DFT results

HSE06 run on 3C-silicon carbide (F-43m), defect pair of a carbon antisite on the silicon site and a carbon antisite on the silicon site, 3C polytype, charge +1, spin 1/2, about Cs symmetry, nucleus: Si with 4 C at 1.88 to 1.92 Å, 4.3 Å from the atom with the most spin (remark: the isotropic part lacks core polarization) finished: isotropic ²⁹Si hyperfine parameter A_iso = -13.1 MHz, anisotropic ²⁹Si hyperfine constant b (A∥ = a + 2b) = -2.03 MHz
ωB97M-V/SMD//B3LYP-D4 run on hydrolytic cleavage of the hafnium–oxygen bond of the HfO2 model compound Hf(OH)F2-OHf(OH)3 by H3O⁺ in aqueous acid, 1 M etchant, +3 explicit H2O, hydrolytic cleavage (remark: this method missed its lab check; the metal has fewer neighbors than in many solids, so may react far more easily than its film; the metal may hold too few waters; ωB97M-V's barriers on metals are below measured ones; forms with a further bridge, which can be much lower, were left out) finished: gas-phase electronic contribution to the activation free energy at 25 °C = 55.9 kJ/mol, implicit-solvent correction to the activation free energy at 25 °C = 14.2 kJ/mol, ΔZPVE term in ΔG‡ (25 °C) = -2.0 kJ/mol, thermal enthalpy contribution to the Gibbs free energy of activation at 25 °C = -2.4 kJ/mol, −TΔS contribution to ΔG‡ at 25 °C = 4.0 kJ/mol
rev-vdW-DF2 run on interstitially dissolved nitrogen just under the stepped (211) face of iridium, N adlayer at 9.6 at./nm² (7 at./cell), most weakly held atom buried at its energetically preferred site 2.15–4.3 Å down, rest of the layer still on the surface finished: N height above the topmost atoms of the clean surface = -2.93 Å, shortest N–Ir distance = 1.93 Å, r(N···N) to the closest other N in the layer = 4.35 Å, Bader net atomic charge Q(N) = -0.81 e
RPBE on rescaled r2SCAN geometries run on single O atom inserted into amorphous Zr41Si11N48, average over simulation cells, zero-point energy not included (remark: not checked against measurements; a most stable site has a host atom moved to another place, and a lower one may have been missed; the glass itself settled at a site, which makes this unsure; a site's energy may be too low, if the glass itself settled; a learned potential made the glass) finished: E_sol (most stable site, per atom, vs. triplet O2 gas) = -4.48 eV
transition-state theory on RPBE with PBEsol's prefactor run on a single Mn adatom at a close-packed step of Ta(110) (remark: the same calculation in r2SCAN+rVV10 missed its lab check on barriers; functionals disagree on its spin) finished: hopping rate per path along the step edge, at its foot, at 25 °C = 6.7e+06 s⁻¹, hopping rate per path along the step edge, at its foot, at 100 °C = 9.4e+07 s⁻¹, hopping rate per path along the step edge, at its foot, at 250 °C = 1.9e+09 s⁻¹, hopping rate per path along the step edge, at its foot, at 400 °C = 1e+10 s⁻¹
PBEsol on r2SCAN geometries run on single interstitial Al atom in a-Ru50Ti50, optimized from starting points in the largest free-volume pockets, avg. over sites (remark: not checked against measurements; a learned potential made the glass) finished: formation energy in the Al-rich limit (bulk Al reference) = -0.63 eV, E_sol at the TS of the minimum-barrier hop (vs. bulk Al) = 0.72 eV
TASK run on an O vacancy with added H near the interface of Al2SiO5 on GaN(0001), 0.8 Å into the amorphous Al2SiO5 from interface 1, the Ga face, (0001), of GaN against Al2SiO5 (remark: one site in one model; shallow levels aren't counted; the passivant doesn't stay bonded at the defect) finished: equilibrium charge state with E_F = E_VBM of GaN = 3 e, q(E_F = E_CBM), GaN = 1 e
HSE06 on r2SCAN geometries run on amorphous mixed oxide of indium, gallium and zinc in the atomic proportions 1:3:6, In atom (neighbours O at 2.08, 2.21, 2.25, 2.26 and 2.53 Å; nearest metal Zn at 2.81 Å; 1.16 Å from the defect) with the most spin in its sphere at an O vacancy with one H 2.8 Å away (charge 0; as H on metal; the missing O was bonded to 2 In, 1 Ga and 1 Zn; the metals nearest to the vacant site are In at 1.2 Å, Zn at 1.9 Å, Ga at 2.5 Å, In at 3.2 Å and Zn at 3.4 Å) (remark: a learned potential made the glass; it may ionize in a larger cell; this form is never the stable one in HSE06) finished: local s spin magnetization inside the PAW sphere = 0.164 electrons, α minus β p-electron population in the atom's PAW sphere = 0.066 electrons, d contribution to the atomic spin moment inside the PAW sphere = 0.006 electrons
r2SCAN run on Ta at the Rh(111)/N-terminated wurtzite AlN(000-1) coincidence interface, one solute atom per 0.75 nm², with AlN strained -0.1% and -0.1% to fit a 4:3 surface-cell match at 30° rotation (remark: this method missed its lab check; an idealized interface, with no sites tried inside the AlN; includes a transfer of charge that parted faces wouldn't have) finished: Rice-Wang embrittlement energy per solute atom, signed negative for embrittlers and positive for cohesion enhancers, solute ending up on the AlN fracture surface = -0.62 eV, change in Griffith work of interfacial separation due to the solute, per unit area, solute on the AlN free surface after cleavage = -0.13 J m-2
r2SCAN run on cadmium-doped Si3Ge (P-4m2) containing 7.5×10²⁰ cm⁻³ of substitutional Cd_Si (2.08% of that sublattice), long-range-ordered alloy, q = 0 dopant with periodic images, nearest neighbors 2 Si and 2 Ge, r2SCAN lattice of the undoped host, site point group mm2, no SOC (remark: not checked against measurements; another form is close in energy, and other methods may prefer it; its carriers are neither clearly free nor bound; the valence band edge is ill-defined) finished: dopant-induced energy shift of the lowest-lying state split from the valence-band edge = -0.675 eV, spectral weight carried by the lowest component of the split valence band maximum = 11 %, energy shift upon doping of the second-lowest component of the split valence band maximum = -0.572 eV, spectral weight carried by the second-lowest component of the split valence band maximum = 13 %, doping shift of the third-lowest level of the split valence-band edge = 0.274 eV, spectral weight of the third-lowest level into which the valence band edge splits = 38 %
r2SCAN+rVV10//rev-vdW-DF2 run on Ru(CH3)Cp(CO)2 adsorbed on Ru(0001) precovered with 7.5 NH per nm², lateral cell area: 1.59 nm² (remark: the same calculation in rev-vdW-DF2 missed its lab check on clean surfaces; it may split as it lands; the layer has a lower arrangement that the search missed) finished: adsorption energy relative to that on the clean surface (positive = destabilized) = 0.56 eV
TASK on r2SCAN+rVV10 geometries run on short-circuited MoN(0001)/Hf0.5Zr0.5O2(001)/MoN(0001) capacitor with a polar Pca2_1 film and N-terminated electrodes, idealized single-domain stack with sharp interfaces, ordered alloy film of 8 cation planes, its in-plane lattice imposed on MoN (NiAs prototype), polarization taken as the change from cubic fluorite (remark: not checked against measurements; the electrode is strained by up to 8.1%; an electrode reconstructed) finished: electric field in the film perpendicular to the interfaces (positive in the polarisation direction) = 4.3 MV/cm
r2SCAN run on amorphous Ga2O3, O atom (bonded to 3 Ga; to 4 Ga without the defect; 3.91 Å from the defect) at an O vacancy with one H 2.4 Å away (charge -1; as H on metal; the missing O was bonded to 4 Ga; the metals nearest to the vacant site are Ga at 1.2 Å, Ga at 1.5 Å, Ga at 3.2 Å, Ga at 3.4 Å and Ga at 3.4 Å) (remark: such values missed their lab check; a learned potential made the glass; metals trap two of the electrons) finished: oxygen-17 quadrupolar coupling C_Q = 4.23 MHz, asymmetry η_Q of the quadrupole coupling tensor = 0.12
ωB97X-D3(BJ) run on gas-phase protolysis Ni(tmeda)Cl2 + H2O2 → Ni(tmeda)(OOH)Cl + HCl, tmeda: tetramethylethylenediamine finished: reaction entropy ΔS_r (298 K, 1 bar) = -17.0 J/(mol K), ZPE correction to ΔH_rxn = -11.1 kJ/mol
RPBE on r2SCAN geometries run on orthorhombic zirconium disilicide (Cmcm), vacancy-assisted platinum migration, substitutional on the Si site, bound to V_Si, lattice parameters c < a < b (remark: the same calculation in r2SCAN missed its lab check) finished: extrinsic diffusion activation energy (fixed vacancy concentration) = 1.87 eV
r2SCAN on r2SCAN+rVV10 geometries run on a-HfO2 (6.7 F/nm²), Cl atom (bonded to Zr) of intact adsorbed ZrCl4, areal coverage of 0.84 per square nanometer (remark: one small patch, and a learned potential made the glass; the surface is metastable, as it has a lower form; a bond of the surface opens) finished: Q_Bader of Cl (ground state) = -0.56 e, Q_Bader of Cl (final state, incl. core-hole charge) = 0.12 e, number of electrons gained by the adsorbate on core-hole formation from Bader analysis, which overestimates the charge transfer = 0.18